## Ca2Pt7Si12 (P-3)
r²SCAN results
average interband contribution to Im(ε) in the 800–2500 nm range: 33

## AgBr4K2Rb (Cmcm)
r2SCAN+rVV10 results
convex hull distance ΔE_hull: 25 meV/atom
cohesive energy: 3.05 eV per atom
volumetric mass density: 3.57 g/cc

## GeHfV (I4/mmm)
r²SCAN results
bulk modulus B0: 142 GPa

## Os (P63/mmc)
r²SCAN results
absorption cross section per particle volume (C_abs/V) for a small sphere immersed in water, 400 to 700 nm: 5.2 μm²/μm³
absorption cross section per particle volume (C_abs/V) for a small sphere immersed in water, 700 to 1350 nm: 5.9 μm²/μm³

## O8PuRbV2 (C2/m)
r2SCAN+U results
magnitude of e²qQ/h at the V site: 3.68 MHz
max. NQR freq. (V): 0.756 MHz

## InRhTi (P-62m)
r²SCAN results
average volume of titanium atoms by Bader partitioning: 11.1 Å^3
average volume of rhodium atoms by Bader partitioning: 21.1 Å^3
average volume of indium atoms by Bader partitioning: 18.4 Å^3

## S6Sc4Y (Cmcm)
r²SCAN results
real relative permittivity (n² − k²) at 633 nm: -1.1
imaginary part of the relative permittivity at 633 nm: 2.7

## CoMgO5P (P-1)
r2SCAN+U results
pressure coefficient of the band gap dE_g/dP: -12.3 meV/GPa
calculated bandgap volume deformation potential αV: 1.56 eV
calculated direct band gap deformation potential ∂Eg,dir/∂ln V: 1.95 eV
logarithmic derivative of the magnetic moment with respect to volume: 0.08
incompressibility K: 127 GPa

## eta-Mo3Fe3N (Fd-3m)
r²SCAN results
Mo magnetic moment: 0.07 Bohr magnetons
N magnetic moment: 0.04 Bohr magnetons

## Ca3Mg2Pd3 (P63/mcm)
r²SCAN results
colour parameter L*: 86
color coordinate a*: 0.00
CIELAB b*: 19
chroma in the CIE L*a*b* colour space: 19

## GeK2S4U (P2/m)
r2SCAN+rVV10 results
U-projected spin moment magnitude from a calculation with spin-orbit coupling: 1.79 Bohr magnetons

## BaF12Hg4 (Im-3m)
r²SCAN results
minimum Hg–F interatomic distance: 2.21 Å
minimum Ba–F interatomic distance: 2.84 Å